DFT results

| Compound | Symmetry | Functional | Remark | Pd-site bond distance averaged over the first neighbor shell [Å] |
|---|---|---|---|---|
| monoclinic Ge4Pd3Zr | Pm, no. 6 | DFT-r2SCAN | - | 2.772 |
| Sr2YScPd4Zn4 | C2/m | DFT-r2SCAN | doubtful: the result may have an error that comes from the set-up or the analysis | 2.695 |
| La2Pd2Cu | C2/m | DFT-r2SCAN | - | 3.063 |
| Ti2Pd7 | C2/m | DFT-PBEsol | - | 2.743 |